formula  case  method  remark  reactive adsorption energy from the gas (negative if exothermic) [eV]
HCHO on hydroxylated α-cristobalite SiO2(101) with 4.9 Q3 silanols per nm²  coverage 0.61 per nm², reacted: CH3O2 (with OH from the surface, on Si)  HSE06-D3//r2SCAN+rVV10  the same calculation in r2SCAN+rVV10 missed its lab check; other products may be lower  -1.10
HCHO adsorption on Si(100)-2×1 with a single H on each atom of every dimer  coverage 0.85 per nm², reacted: CH3O (with H from the surface, on Si)  RPBE-D3//r2SCAN+rVV10  not checked against measurements; other products may be lower  -1.72
NF3 adsorbed on hydroxylated monoclinic HfO2(-111), with 2.3 terminal OH and 2.3 bridging OH per nm²  coverage 0.76 per nm², reacted: split into NF (on O) and 2 × F (on Hf), 2 F-N bonds opened  ωB97M-V//r2SCAN+rVV10  not checked against measurements; other products may be lower  -4.28
adsorbed OH on the O-terminated TiN(111) surface, where O fully occupies the next N layer and every third O carries one H  coverage 1.08 per nm², reacted: split into O (on Ti) and OH2 (with OH from the surface, unbound), 1 O-H bond opened  vdW-DF2  not checked against measurements; an idealized termination; other products may be lower  -3.62